rhombohedral As2 B1 Ga1 (11-20) surface (R3m), 3.7 Å film / GGA-PBEsol / surface formation energy 0.49 J/m^2